Calculations on the (100) surface of BaZnO2 [Pna21] (6.3 Å film) with DFT-PBEsol yield an electron affinity of 1.30 eV.
With r2SCAN+rVV10, we obtain for the (100) surface of InGa3N4 [I-42m] (9.3 Å film) an electron affinity of 3.90 eV.
With MS0, we obtain for the (010) surface of Mg2CdS2Se [Cmc21] (7.1 Å film) an electron affinity of 3.29 eV.
Calculations on the In2Ga2BAs5(100) surface [#119] (thickness t = 7.9 Å) with DFT-r2SCAN yield an electron affinity of 4.37 eV.
Calculations on the Zn2OS(110) surface [#122] (thickness t = 5.2 Å) with WC yield an electron affinity of 3.83 eV.
With MS1, we obtain for the CaY2Se4(110) surface [#74] (thickness t = 8.7 Å) an electron affinity of 3.18 eV.
With HISS, we obtain for the Cu2HfS3(010) surface [#11] (thickness t = 5.5 Å) an electron affinity of 4.61 eV.
Calculations on the (010) surface of SrSbO2Cl [P21/m] (8.3 Å film) with DFT-r2SCAN yield an electron affinity of 2.08 eV.
Calculations on the double perovskite La2CoMnO6(010) surface [#14] (thickness t = 8.1 Å) with DFT-HSE06 yield an electron affinity of 4.12 eV.
Calculations on the LuCuO3(100) surface [#62] (thickness t = 9.1 Å) with DFT-r2SCAN yield an electron affinity of 5.76 eV.
Calculations on the ordered Mg0.25Cd0.25Hg0.5Te(11-20) surface [#160] (thickness t = 6.9 Å) with HSE12 yield an electron affinity of 3.59 eV.
Calculations on the RbCl2F(110) surface [#123] (thickness t = 16.8 Å) with WC yield an electron affinity of 3.77 eV.
Calculations on the Rb2PdCl3I(110) surface [#38] (thickness t = 4.1 Å) with DFT-r2SCAN yield an electron affinity of 3.76 eV.
Calculations on the perovskite ZnGeO3(100) surface [#62] (thickness t = 5.1 Å) with DFT-r2SCAN yield an electron affinity of 4.61 eV.
Calculations on a free-standing 2D crystal of AgGaP2S6 [#5] (number of layers: 1) with HSE06+D3 yield an electron affinity of 4.04 eV.
With sX-LDA, we obtain for the (110) surface of Ba2Ti3Se8 [C2/m] (13.2 Å film) an electron affinity of 3.61 eV.